Simulation summary

r²SCAN molecular dynamics gives one impact of a neutral 25 eV Ar atom on Cl-covered Si₀.₅Ge₀.₅(100)(2×1) (two Cl per dimer, one on each atom) (normal incidence, aimed 0.1 Å from the highest Si atom, on a line passing 0.64 Å from an Cl 1.9 Å above the top and 0.10 Å from an Si at the top, slab at 0 K) (remark: one trajectory, not a mean) a final kinetic energy of the remaining atoms after 702 fs of 3.36 eV, a ΔPE at the last time step (702 fs) of 9.49 eV and a heat carried away to the surrounding material via damping during the entire 702 fs simulation of 9.93 eV.
r²SCAN molecular dynamics gives one impact of a neutral 15 eV Ar atom on clean Si(100)-p(2×2) asymmetric-dimer surface after addition of 13.5 F/nm² (incident along the normal, aimed at a point 0.1 Å from the highest atom, which is F, on a line that passes 0.10 Å from F 1.0 Å above the top and 1.01 Å from Si 0.2 Å below the top, slab at 0 K) (remark: the total energy wasn't well conserved; one trajectory, not a mean) a final kinetic energy of the remaining atoms after 534 fs of 2.19 eV, a ΔPE at the last time step (534 fs) of 5.91 eV and a heat carried away to the surrounding material via damping during the entire 534 fs simulation of 6.66 eV.
r²SCAN molecular dynamics predicts that one impact of a neutral 25 eV F atom on adsorbate-free Cu(111) (normal incidence, impact parameters 0.71 Å and 1.90 Å to two topmost Cu atoms, T = 0 K) (remark: one trajectory, not a mean) has a final kinetic energy of the remaining atoms after 524 fs of 4.04 eV, a ΔPE at the last time step (524 fs) of 4.18 eV and a heat carried away to the surrounding material via damping during the entire 524 fs simulation of 9.65 eV.
r²SCAN molecular dynamics gives one impact of a neutral 35 eV Ar atom on Mo(110)(2×1)-O at half-monolayer coverage, threefold-hollow sites (incident along the normal, on a line that passes 0.97 Å from Mo 0.1 Å below the top and 1.70 Å from Mo at the top, slab at 0 K) (remark: one trajectory, not a mean) a final kinetic energy of the remaining atoms after 362 fs of 7.18 eV, a ΔPE at the last time step (362 fs) of 10.26 eV and a heat carried away to the surrounding material via damping during the entire 362 fs simulation of 9.37 eV.